## tetragonal La2Ni3IrGe4 (No. 115), manganese incorporated on the nickel sublattice (Mn(Ni)) (5-fold site), substitution level 1/12
DFT (PBEsol) results
remark: doubtful
net spin moment of the cell: 1.572 μB

## rhombohedral ordered Fe2Se1.5S1.5 (No. 155)
DFT (LDA) results
density of states within about 0.4 eV of the Fermi level: 0.842 states/eV per atom
spin polarisation near the Fermi level: -19.83 %
largest spin moment on one atom: 0.597 μB

## monoclinic Cu5Si2S7 (No. 5), neutral sulfur self-interstitial (S(i)), cell size N_atoms = 28
MS-PBEl results
density of states within about 0.4 eV of the Fermi level: 0.383 states/eV per atom

## monoclinic RbCaH6N3 (No. 15), neutral nitrogen monovacancy (V(N)) (4-fold site), cell size N_atoms = 44
DFT (PBEsol) results
computed widest gap near the Fermi level: 2.293 eV
computed gap between filled and empty levels: 0.000 eV

## orthorhombic Nb2WReSe8 (No. 25), bismuth incorporated on the rhenium sublattice (Bi(Re)), substitution level 1/4
HSE06+D3(BJ) results
remark: doubtful: the cell isn't fully relaxed
substitution energy: 1.3 eV

## monoclinic RbSiH3 (rubidium silanide) (No. 11), (1 1 0) slab, thickness t = 14.0 Å
DFT (PBEsol) results
surface energy: 0.2 J/m²

## orthorhombic copper germanate, antimony incorporated on the germanium sublattice (Sb(Ge)), 12.5% Sb substitution
rVV10 results
remark: not the ground state
computed gap between filled and empty levels: 0.000 eV

## orthorhombic Cr2O3 (chromic oxide) (No. 71), (0 1 0) slab, thickness t = 7.7 Å
PBEsol+DMFT results
remark: not the ground state
largest lasting moment of a d shell in the paramagnet: 2.892 μB
largest instantaneous moment of a d shell: 3.034 μB